Simulation summary

r2SCAN meta-GGA predicts that Sc4Mn4Si7 (I4/mmm, tetragonal) has a density of 4.41 g/cm³, an energy above competing phases of 16 meV/atom, a cohesive energy of 4.73 eV/atom and a states at Fermi level of 0.36 per eV per atom. As measured, Sc4Mn4Si7 (I4/mmm) has a density of 4.44 g/cm³ (Zr4Co4Ge7 type, X-ray density, X-ray diffraction).
r2SCAN meta-GGA predicts that tetragonal YC2 (I4/mmm, tetragonal) has an elongation of the equilibrium shape of 1.5, a flatness of the equilibrium shape of 1, a share of the equilibrium shape on its main form of face of 75 %, a mean surface energy of the equilibrium shape of 0.87 J/m², a formation energy of a 5 nm particle of -0.246 eV per atom and a sphericity of the equilibrium shape of 0.79.
r2SCAN+rVV10 gives Y8C3O2 (C2/m, monoclinic) an energy of formation of -1.30 eV/atom.
r2SCAN, against HSE06's band edges gives substitutional Mg on the Al site (Mg(Al)) in alpha-Al2O3 (R-3c, rhombohedral) a defect's acceptor level, above the valence-band top of 1.60 eV, a defect's deepest level, from the nearer band edge of 1.60 eV, a peak of the defect's emission of 5.09 eV and a defect's classical barrier to capture of 4.62 eV.
r2SCAN meta-GGA gives Y16SnRu15O48 (P-1) a shear modulus of 69 GPa and a Young's modulus of 185 GPa.
r2SCAN meta-GGA predicts that Y2Rh8BeGe12 (P-42m, tetragonal) (non-spin-polarized) has a volume of 17.5 Å³/atom.
r2SCAN meta-GGA predicts that Gd3N2Se (P-3m1) has a shear modulus of 80 GPa and a Young's modulus of 197 GPa.
DD-r2SCANH with spin-orbit coupling predicts that defect chalcopyrite CdGa2Te4 has a theoretical band gap of 1.90 eV.
r2SCAN meta-GGA predicts that K2SiTe5 (I4/mcm) has a density of 4.44 g/cm³, an energy above competing phases of 17 meV/atom and a cohesive energy of 2.82 eV/atom.
r2SCAN+rVV10 predicts that B2S2O9 (C2, monoclinic) has an energy of formation of -1.78 eV/atom.
RPBE predicts that the (010) surface of CrB-type NbB (Cmcm) (remark: on (010), with the saddle 2.39 eV below the gas) has a barrier to splitting gaseous CO in RPBE of 0.00 eV.
the study of a defect (r2SCAN, against HSE06's band edges) gives interstitial O (O(i)) in zircon-type ZrSiO4 a defect's formation energy in mid-gap, under the growth that favours it of 3.39 eV and an interstitial's formation energy in mid-gap, from its element of 2.29 eV.
r2SCAN meta-GGA gives Ag2HgSiSeS3 (Cm, monoclinic) an electronic permittivity by r2SCAN of 7.26.
r2SCAN meta-GGA predicts that TiV (P2_1/m, monoclinic) has a shear modulus of 40 GPa and a Young's modulus of 107 GPa.
r2SCANh predicts that Sn16O31S (Fmm2, orthorhombic) has a theoretical band gap with spin-orbit coupling of 1.96 eV, a density of 6.86 g/cm³ and an energy above competing phases of 47 meV/atom.
the study of adsorption in HSE06+D4 (starting from r2SCAN's structures) predicts that the (10-14) surface of HfTiN2 (R-3m) has an adsorption energy of H by HSE06+D4 of -0.42 eV, an adsorption energy of OH by HSE06+D4 of -1.76 eV and an adsorption energy of H less that of OH by HSE06+D4 of 1.34 eV.